Computed values

r2SCAN run on SrYCuSe₃ (space group Pnma, orthorhombic) finished: ΔE(VB1–VB2) = 0.00 eV